| Compound | Case | Functional | Remark | Optical m* for p-type carriers [mₑ] | Bare plasma energy [eV] |
|---|---|---|---|---|---|
| 2H-stacked MoS2 (P63/mmc) in which niobium substitutes for 4.17% of the molybdenum atoms (impurity density 7.7×10²⁰ cm⁻³) | periodically doped bulk layered solid, neutral dopants, cell held at the pristine r2SCAN+rVV10 size and shape, no spin-orbit interaction | LAK on r2SCAN+rVV10 geometries | the same calculation in HSE06 missed its lab check | 0.881 | 1.10 |
| heavily indium-doped Si3Ge (P-4m2) with 4.17% silicon-site substitution (1.5×10²¹ cm⁻³) | ordered alloy, periodic array of neutral dopants, site beside 2 Si and 2 Ge, at the undoped r2SCAN lattice, site symmetry mm2, no spin-orbit coupling | HSE06 on r2SCAN geometries | this method missed its lab check; another form is close in energy, and other methods may prefer it; the mass is rough, as the band is strongly mixed | 0.375 | 2.35 |
| 2H-MoSe2 (P63/mmc) with Nb on 3.12% of the Mo sites (5.0×10²⁰ cm⁻³) | bulk layered crystal, periodic array of neutral dopants, at the undoped r2SCAN+rVV10 lattice, no spin-orbit coupling | TASK on r2SCAN+rVV10 geometries | the same calculation in HSE06 missed its lab check; the sampled k-points may miss some valleys | 0.983 | 0.841 |
| 3C-SiC (F-43m) with Al on 3.7% of the Si sites (1.8×10²¹ cm⁻³) | periodic array of neutral dopants, at the undoped r2SCAN lattice, no spin-orbit coupling | HSE06 on r2SCAN geometries | this method missed its lab check | 0.740 | 1.83 |
| 2H-stacked MoS2 (P63/mmc) in which arsenic substitutes for 2.08% of the sulfur atoms (impurity density 7.7×10²⁰ cm⁻³) | periodically doped bulk layered solid, neutral dopants, cell held at the pristine r2SCAN+rVV10 size and shape, no spin-orbit interaction | TASK on r2SCAN+rVV10 geometries | the same calculation in HSE06 missed its lab check | 0.851 | 1.12 |
| F-43m SiGe host with gallium incorporated at 1.56% of the germanium lattice positions (3.7×10²⁰ cm⁻³) | chemically ordered alloy, periodic neutral impurities, r2SCAN lattice of the undoped host, spin-orbit coupling neglected | TASK on r2SCAN geometries | the same calculation in HSE06 missed its lab check | 0.277 | 1.35 |
| Si3Ge (P-4m2) with B on 12.5% of the Ge sites (1.5×10²¹ cm⁻³) | ordered alloy, periodic array of neutral dopants, at the undoped r2SCAN lattice, no spin-orbit coupling | HSE06 on r2SCAN geometries | this method missed its lab check | 0.376 | 2.35 |
| heavily aluminum-doped silicon (Fd-3m, 3.12% of sites substituted, 1.5×10²¹ cm⁻³) | periodic dopants in the neutral charge state, lattice vectors of the r2SCAN-relaxed undoped host, spin-orbit effects omitted | HSE06 on r2SCAN geometries | this method missed its lab check | 0.396 | 2.32 |
| 4H-SiC (P63mc) with Ga on 0.781% of the Si sites (3.8×10²⁰ cm⁻³) | periodic array of neutral dopants, site beside 4 C (hexagonal), at the undoped r2SCAN lattice, site symmetry 3m, no spin-orbit coupling | DFT-r2SCAN | the same calculation in HSE06 missed its lab check; another form is close in energy, and other methods may prefer it; the mass is rough, as the band is strongly mixed | 1.22 | 0.654 |
| F-43m phase of SiGe with B-for-Ge substitution at 6.25% of the Ge positions (doping level 1.5×10²¹ cm⁻³) | chemically ordered alloy, periodic neutral impurities, r2SCAN lattice of the undoped host, spin-orbit coupling neglected | HSE06 on r2SCAN geometries | this method missed its lab check | 0.352 | 2.40 |
| 2H-stacked MoSe2 (P63/mmc) in which tantalum substitutes for 4.17% of the molybdenum atoms (impurity density 6.7×10²⁰ cm⁻³) | periodically doped bulk layered solid, neutral dopants, cell held at the pristine r2SCAN+rVV10 size and shape, no spin-orbit interaction | r2SCAN on r2SCAN+rVV10 geometries | the same calculation in HSE06 missed its lab check; the sampled k-points may miss some valleys | 1.08 | 0.928 |
| 2H-stacked WS2 (P63/mmc) in which vanadium substitutes for 4.17% of the tungsten atoms (impurity density 7.7×10²⁰ cm⁻³) | periodically doped bulk layered solid, neutral dopants, cell held at the pristine r2SCAN+rVV10 size and shape, no spin-orbit interaction | LAK on r2SCAN+rVV10 geometries | the same calculation in HSE06 missed its lab check | 0.805 | 1.15 |
| heavily gallium-doped Si3Ge (P-4m2) with 4.17% silicon-site substitution (1.5×10²¹ cm⁻³) | ordered alloy, periodic array of neutral dopants, site beside 2 Si and 2 Ge, at the undoped r2SCAN lattice, site symmetry mm2, no spin-orbit coupling | DFT-r2SCAN | the same calculation in HSE06 missed its lab check; another form is close in energy, and other methods may prefer it | 0.369 | 2.37 |
| P-4m2 Si3Ge with 2.5×10²⁰ Ga atoms/cm³ occupying 2.08% of the Ge positions | chemically ordered alloy, periodic neutral impurities, r2SCAN lattice of the undoped host, spin-orbit coupling neglected | LAK on r2SCAN geometries | the same calculation in HSE06 missed its lab check | 0.337 | 1.01 |
| cubic SiC (3C, F-43m) with 3.12% of the silicon atoms replaced by aluminum (1.5×10²¹ cm⁻³) | periodic dopants in the neutral charge state, lattice vectors of the r2SCAN-relaxed undoped host, spin-orbit effects omitted | HSE06 on r2SCAN geometries | this method missed its lab check | 0.712 | 1.71 |
| F-43m SiGe host with gallium incorporated at 3.12% of the germanium lattice positions (7.3×10²⁰ cm⁻³) | chemically ordered alloy, periodic neutral impurities, r2SCAN lattice of the undoped host, spin-orbit coupling neglected | TASK on r2SCAN geometries | the same calculation in HSE06 missed its lab check | 0.294 | 1.85 |